DFT results

crystal & space group & system & functional & remark & result \\
\hline
BaSrNF & R3m & - & PBE & doubtful & direction-averaged hole mass m$_{h}$ (harmonic mean) 3.752 m_0 \\
Ga$_{3}$BP$_{4}$ & P$\bar{4}$3m & - & PBEsol & - & direction-averaged hole mass m$_{h}$ (harmonic mean) 0.324 m_0; Hill shear modulus 64.47 GPa; VRH-averaged elastic modulus E 159.0 GPa; frequency of the highest optical mode at Γ in the computed cell 588.6 cm-1; energy relative to the composition-weighted average of GaP and BP in their F$\bar{4}$3m forms 131.3 meV atom⁻¹; Poisson's ratio (Voigt–Reuss–Hill average) 0.233 \\
Ba$_{2}$SrZr$_{2}$SnO$_{9}$ & P3m1 & - & PBE & doubtful & direction-averaged hole mass m$_{h}$ (harmonic mean) 1.201 m_0 \\
Sr$_{6}$AlGaN$_{6}$ & P$\bar{6}$ & - & PBE+D3(BJ) & - & direction-averaged hole mass m$_{h}$ (harmonic mean) 1.453 m_0 \\
LaY$_{3}$Al$_{4}$O$_{12}$ & Im$\bar{3}$m & - & PBEsol & - & direction-averaged hole mass m$_{h}$ (harmonic mean) 0.766 m_0 \\
Na3SbO4 & P2/c & - & LAK & doubtful & direction-averaged hole mass m$_{h}$ (harmonic mean) 3.466 m_0 \\
hafnium zirconate & P$\bar{4}$m2 & - & LDA & doubtful & direction-averaged hole mass m$_{h}$ (harmonic mean) 1.710 m_0 \\
LaSiGeTaO8 & I-4m2 & - & PBE & - & direction-averaged hole mass m$_{h}$ (harmonic mean) 1.307 m_0 \\
Y$_{2}$Sc$_{2}$InN$_{5}$ & I4/mmm & - & LDA & doubtful: the gap is so narrow that the bands may be inverted & direction-averaged hole mass m$_{h}$ (harmonic mean) 0.363 m_0 \\
SnSi$_{3}$S$_{4}$Se$_{4}$ & - & 2D sheet & r2SCAN & - & direction-averaged hole mass m$_{h}$ (harmonic mean) 0.401 m_0; average in-plane Young's modulus of the sheet 92.20 N/m \\
ZrSn$_{2}$S$_{6}$ & C2/m & 2D sheet, 2 layers & rev-vdW-DF2 & - & direction-averaged hole mass m$_{h}$ (harmonic mean) 0.391 m_0 \\
InGaS$_{2}$ & R3m & 2D sheet, 1 layer & LDA & - & direction-averaged hole mass m$_{h}$ (harmonic mean) 3.489 m_0 \\